At the GGA-PBEsol level, Ca₂Ir₂GaSi (P4mm) shows an elastic tensor component C33 of 88.44 GPa, an elastic tensor component C44 of 38.06 GPa, an orientationally averaged unscreened plasma frequency of 3.111 eV, an in-plane Drude plasma frequency of 3.237 eV, a ħω_p,c of 2.842 eV and a product of resistivity and electron mean free path, averaged over directions of 20.54 10⁻¹⁶ Ω m².
According to PBEsol+D3(BJ)-ATM, K3H2Br (P-3m1) has an elastic tensor component C33 of 25.44 GPa, an elastic tensor component C44 of 14.19 GPa, a Poisson's ratio (Hill) of 0.233, a polycrystalline P-wave velocity of 3.647 km/s, a transverse elastic wave velocity in the polycrystal of 2.151 km/s and an elastic-constant Debye temperature TD of 243.0 K.
At the GGA-PBEsol level, TiMoSi₂C₄ (P3m1) shows an elastic tensor component C33 of 356.0 GPa, an elastic tensor component C44 of 56.63 GPa, a Poisson's ratio (Hill) of 0.324, a polycrystalline P-wave velocity of 8.389 km/s, a transverse elastic wave velocity in the polycrystal of 4.277 km/s and an elastic-constant Debye temperature TD of 631.1 K.
At the GGA-PBEsol level, Sc2LaAl9 (R-3m) shows an elastic tensor component C33 of 161.1 GPa, an elastic tensor component C44 of 45.02 GPa, a Poisson's ratio (Hill) of 0.260, a polycrystalline P-wave velocity of 6.483 km/s, a transverse elastic wave velocity in the polycrystal of 3.693 km/s and an elastic-constant Debye temperature TD of 461.1 K.